formula, space group, case, method, density of states within about 0.4 eV of the Fermi level [states/eV per atom]
Cu3AsSe4, P-43m, "silicon substituting for arsenic, 1 out of 8", LDA, 0.467